DFT results

Formula, System, Method, E_vac − E_CBM [eV]
Bi2Te3, "sheet, -1% biaxial strain in its plane", PBEsol, 4.30